Simulation summary

ωB97X-D3(BJ) (ωB97X-V for some structures) run on gas-phase oxidative-addition pathway from RuCl₂(CO)₂ + SiH₂Cl₂ to Ru(SiH₂Cl)Cl₃(CO)₂ finished: entropy of activation at 298 K and 1 bar relative to the separated reactants on the triplet path = -158.3 J/(mol K), zero-point correction to the triplet barrier height measured from the separated reactants = -1.2 kJ/mol